Simulation summary

* HfO2 (Pca2₁) doped with Sn at 6.25% of the cation sublattice, (111) thin film, in-plane biaxial strain +2%, one Hf30Sn2O64 quasirandom supercell, homogeneous ferroelectric switching along the Pbcm path in which O²⁻ penetrates the cation planes: r2SCAN+rVV10 (remark: not checked against measurements) switching barrier 187.8 meV per formula unit, energy of the reversed state relative to the start, with the dopants left in place 4.7 meV per formula unit, spontaneous polarization (half the charge switched along c) 74.1 μC/cm², spontaneous polarization (normal to the film) 42.3 μC/cm²
* ferroelectric Pca21-phase HfO2 with uncompensated V_O (1.56% of O sites), (001) film at 0% biaxial strain (Hf32O63 cell), homogeneous reversal with exchange of polar and spacer layer roles: HSE06 on r2SCAN+rVV10 geometries (remark: not checked against measurements) switching barrier 80.8 meV per formula unit
* Hf0.75Zr0.25O2 (Pca2₁) doped with Ti at 6.25% of the cation sublattice, zero stress, single Hf23Zr7Ti2O64 SQS cell, homogeneous polarization switching with polar and spacer layers interchanged: DFT-PBEsol (remark: not checked against measurements; another path to the same state is lower) switching barrier 72.2 meV per formula unit
* wurtzite ZnO with Na on 4.17% of the cation sites and Ga on 4.17% of the cation sites, stress-free, one quasi-random Zn44Na2Ga2O48 cell, lowest unconstrained path found for polarization reversal in 48 formula units: DFT-r2SCAN (remark: not checked against measurements) switching barrier 54.5 meV per formula unit
* polar orthorhombic (Pca21) HfO2 with Gd on 6.25% of the cation sites and compensating vacancies on 1.56% of the O sites, (111) thin film, in-plane biaxial strain -3%, one Hf30Gd2O63 quasirandom supercell, homogeneous ferroelectric switching along the Pbcm path in which O²⁻ penetrates the cation planes: DFT (LDA) (remark: not checked against measurements) switching barrier 134.0 meV per formula unit, energy of the reversed state relative to the start, with the dopants left in place 11.4 meV per formula unit, spontaneous polarization (half the charge switched along c) 65.6 μC/cm²
* polar Pca2₁ phase of Hf0.5Zr0.5O2 with 6.25 cat.% Ge and 6.25 cat.% Ce, zero stress, single Hf14Zr14Ge2Ce2O64 SQS cell, homogeneous polarization switching with polar and spacer layers interchanged: HSE06 on r2SCAN+rVV10 geometries (remark: not checked against measurements; the band's highest image may be no saddle; may be too low, as this method's own top may lie elsewhere; another path to the same state is lower) switching barrier 12.5 meV per formula unit
* wurtzite ZnO with Ca on 25% of the cation sites, (0001) film at -3% biaxial strain, one quasi-random Zn36Ca12O48 cell, uniform polarization reversal through the layered hexagonal structure: DFT-PBEsol (remark: not checked against measurements) switching barrier 260.8 meV per formula unit, energy of the reversed state relative to the start, with the dopants left in place 4.9 meV per formula unit, spontaneous polarization (half the charge switched along c) 86.5 μC/cm²
* (Zn, Ti)-codoped w-AlN with Zn on 8.33% and Ti on 8.33% of cation sites, (0001) film with ε_xx = ε_yy = 0% in the film plane, one Al40Zn4Ti4N48 SQS supercell, all dipoles reversed together via the layered hexagonal structure: DFT-r2SCAN (remark: not checked against measurements) switching barrier 361.5 meV per formula unit, energy of the reversed state relative to the start, with the dopants left in place 3.8 meV per formula unit, spontaneous polarization (half the charge switched along c) 130.4 μC/cm²